HSE06 + Boltzmann transport with a constant mean free path run on Bi5HfLa3 (space group P63/mcm, No. 193), structure optimized with r2SCAN (remark: the same calculation in r2SCAN missed its lab check; without dispersion, so weakly bound layers or chains may lie too far apart; so anisotropic that a polycrystal's value can lie far from the mean) finished: n_H(295 K) from the magnitude of the mean Hall coefficient = 0.874 ×10²² cm⁻³, μ_H(295 K) per nm of mean free path = 1.72 cm²/(V s)
r2SCAN with spin–orbit coupling + Boltzmann transport with a constant mean free path run on BiLa2N (space group P4/nmm, No. 129), structure optimized with r2SCAN (remark: the same calculation in r2SCAN missed its lab check; without dispersion, so weakly bound layers or chains may lie too far apart; its Fermi surface is small, so slight doping could change this greatly; it has a gap, or nearly one, in some functional, so may be no metal) finished: n_H(295 K) from the magnitude of the mean Hall coefficient = 0.278 ×10²² cm⁻³, μ_H(295 K) per nm of mean free path = 0.946 cm²/(V s)
r2SCAN + Boltzmann transport with a constant mean free path run on Ir7La2 (space group R-3m, No. 166), structure optimized with r2SCAN (remark: this method missed its lab check) finished: n_H(295 K) from the magnitude of the mean Hall coefficient = 2.86 ×10²² cm⁻³, μ_H(295 K) per nm of mean free path = 1.37 cm²/(V s)
PBEsol + Boltzmann transport with a constant mean free path run on ScRhGe (space group P-62m), r2SCAN structure (remark: the same calculation in r2SCAN missed its lab check; the mean Hall coefficient's sign depends on the scattering that is assumed; so anisotropic that a polycrystal's value can lie far from the mean) finished: n_H(295 K) from the magnitude of the mean Hall coefficient = 0.560 ×10²² cm⁻³, μ_H(295 K) per nm of mean free path = 6.67 cm²/(V s)
LAK + Boltzmann transport with a constant mean free path run on α-CNb2 (space group Pnma, No. 62), structure optimized with r2SCAN, axes chosen so that a > c > b (remark: the same calculation in r2SCAN missed its lab check) finished: n_H(295 K) from the magnitude of the mean Hall coefficient = 0.439 ×10²² cm⁻³, μ_H(295 K) per nm of mean free path = 3.82 cm²/(V s)
LAK + Boltzmann transport with a constant mean free path run on Ca2SnGe2 (space group P4/mbm), r2SCAN structure (remark: the same calculation in r2SCAN missed its lab check) finished: n_H(295 K) from the magnitude of the mean Hall coefficient = 4.38 ×10²² cm⁻³, μ_H(295 K) per nm of mean free path = 0.707 cm²/(V s)
PBEsol + Boltzmann transport with a constant mean free path run on Ge2Ni2Sr (space group I4/mmm, No. 139), structure optimized with r2SCAN (remark: the same calculation in r2SCAN missed its lab check) finished: n_H(295 K) from the magnitude of the mean Hall coefficient = 23.4 ×10²² cm⁻³, μ_H(295 K) per nm of mean free path = 0.261 cm²/(V s)
HSE06 + Boltzmann transport with a constant mean free path run on Pd2Y3 (space group R-3, No. 148), structure optimized with r2SCAN (remark: the same calculation in r2SCAN missed its lab check; a lower, magnetic state may exist) finished: n_H(295 K) from the magnitude of the mean Hall coefficient = 8.70 ×10²² cm⁻³, μ_H(295 K) per nm of mean free path = 0.250 cm²/(V s)
LAK + Boltzmann transport with a constant mean free path run on YZn3 (space group Pnma, No. 62), r²SCAN meta-GGA geometry, axes labelled c, a, b from longest to shortest (remark: the same calculation in r2SCAN missed its lab check) finished: n_H(295 K) from the magnitude of the mean Hall coefficient = 1.91 ×10²² cm⁻³, μ_H(295 K) per nm of mean free path = 1.87 cm²/(V s)
r2SCAN + Boltzmann transport with a constant mean free path run on A15 Nb3Os (space group Pm-3n), r2SCAN structure (remark: this method missed its lab check; the bands' parts of the mean Hall coefficient nearly cancel, so unequal scattering could change even its sign) finished: n_H(295 K) from the magnitude of the mean Hall coefficient = 13.0 ×10²² cm⁻³, μ_H(295 K) per nm of mean free path = 0.443 cm²/(V s)
LAK + Boltzmann transport with a constant mean free path run on Al3Si2Y2 (space group C2/m, No. 12), structure optimized with r2SCAN, axes chosen so that a > c > b (remark: the same calculation in r2SCAN missed its lab check) finished: n_H(295 K) from the magnitude of the mean Hall coefficient = 1.25 ×10²² cm⁻³, μ_H(295 K) per nm of mean free path = 2.53 cm²/(V s)
r2SCAN with spin–orbit coupling + Boltzmann transport with a constant mean free path run on BRh6Ti2 (space group Fm-3m, No. 225), structure optimized with r2SCAN (remark: the same calculation in r2SCAN missed its lab check) finished: n_H(295 K) from the magnitude of the mean Hall coefficient = 45.8 ×10²² cm⁻³, μ_H(295 K) per nm of mean free path = 0.124 cm²/(V s)
LAK + Boltzmann transport with a constant mean free path run on C14 Mg2Sr (space group P63/mmc, No. 194), structure optimized with r2SCAN (remark: the same calculation in r2SCAN missed its lab check) finished: n_H(295 K) from the magnitude of the mean Hall coefficient = 0.782 ×10²² cm⁻³, μ_H(295 K) per nm of mean free path = 3.85 cm²/(V s)
PBEsol + Boltzmann transport with a constant mean free path run on Pt2Te3 (space group R-3m, No. 166), structure optimized with r2SCAN (remark: the same calculation in r2SCAN missed its lab check; without dispersion, so weakly bound layers or chains may lie too far apart; so anisotropic that a polycrystal's value can lie far from the mean) finished: n_H(295 K) from the magnitude of the mean Hall coefficient = 1.42 ×10²² cm⁻³, μ_H(295 K) per nm of mean free path = 1.57 cm²/(V s)
r2SCAN + Boltzmann transport with a constant mean free path run on FKNb4O5 (space group P4/mmm, No. 123), structure optimized with r2SCAN (remark: this method missed its lab check; so anisotropic that a polycrystal's value can lie far from the mean) finished: n_H(295 K) from the magnitude of the mean Hall coefficient = 1.82 ×10²² cm⁻³, μ_H(295 K) per nm of mean free path = 0.992 cm²/(V s)
PBEsol + Boltzmann transport with a constant mean free path run on GeLuPt (space group Pnma, No. 62), r²SCAN meta-GGA geometry, axes labelled c, a, b from longest to shortest (remark: the same calculation in r2SCAN missed its lab check; so anisotropic that a polycrystal's value can lie far from the mean) finished: n_H(295 K) from the magnitude of the mean Hall coefficient = 3.39 ×10²² cm⁻³, μ_H(295 K) per nm of mean free path = 1.07 cm²/(V s)
LAK + Boltzmann transport with a constant mean free path run on TaPt3 (space group Pmmn), r2SCAN structure, axes a < c < b (remark: the same calculation in r2SCAN missed its lab check; so anisotropic that a polycrystal's value can lie far from the mean) finished: n_H(295 K) from the magnitude of the mean Hall coefficient = 4.97 ×10²² cm⁻³, μ_H(295 K) per nm of mean free path = 0.780 cm²/(V s)
HSE06 + Boltzmann transport with a constant mean free path run on C15 Al2Lu, structure optimized with r2SCAN (remark: the same calculation in r2SCAN missed its lab check) finished: n_H(295 K) from the magnitude of the mean Hall coefficient = 2.07 ×10²² cm⁻³, μ_H(295 K) per nm of mean free path = 2.09 cm²/(V s)
LAK + Boltzmann transport with a constant mean free path run on CaGeNi (space group P4/nmm, No. 129), structure optimized with r2SCAN (remark: the same calculation in r2SCAN missed its lab check; so anisotropic that a polycrystal's value can lie far from the mean) finished: n_H(295 K) from the magnitude of the mean Hall coefficient = 4.03 ×10²² cm⁻³, μ_H(295 K) per nm of mean free path = 1.29 cm²/(V s)
r2SCAN with spin–orbit coupling + Boltzmann transport with a constant mean free path run on beta-MgAgSb (space group P4/nmm), r2SCAN structure (remark: the same calculation in r2SCAN missed its lab check) finished: n_H(295 K) from the magnitude of the mean Hall coefficient = 0.805 ×10²² cm⁻³, μ_H(295 K) per nm of mean free path = 1.08 cm²/(V s)
r2SCAN + Boltzmann transport with a constant mean free path run on CdMo6S8 (space group R-3), r2SCAN structure (remark: this method missed its lab check; the bands' parts of the mean Hall coefficient nearly cancel, so unequal scattering could change even its sign) finished: n_H(295 K) from the magnitude of the mean Hall coefficient = 10.3 ×10²² cm⁻³, μ_H(295 K) per nm of mean free path = 0.194 cm²/(V s)
LAK + Boltzmann transport with a constant mean free path run on AlHfPt (space group P-62m, No. 189), structure optimized with r2SCAN (remark: the same calculation in r2SCAN missed its lab check; so anisotropic that a polycrystal's value can lie far from the mean) finished: n_H(295 K) from the magnitude of the mean Hall coefficient = 1.28 ×10²² cm⁻³, μ_H(295 K) per nm of mean free path = 3.08 cm²/(V s)
HSE06 + Boltzmann transport with a constant mean free path run on CuInY (space group P-62m, No. 189), structure optimized with r2SCAN (remark: the same calculation in r2SCAN missed its lab check; so anisotropic that a polycrystal's value can lie far from the mean) finished: n_H(295 K) from the magnitude of the mean Hall coefficient = 0.969 ×10²² cm⁻³, μ_H(295 K) per nm of mean free path = 3.36 cm²/(V s)
PBEsol + Boltzmann transport with a constant mean free path run on θ-NTa, structure optimized with r2SCAN (remark: the same calculation in r2SCAN missed its lab check; its Fermi surface is small, so slight doping could change this greatly) finished: n_H(295 K) from the magnitude of the mean Hall coefficient = 0.0573 ×10²² cm⁻³, μ_H(295 K) per nm of mean free path = 6.00 cm²/(V s)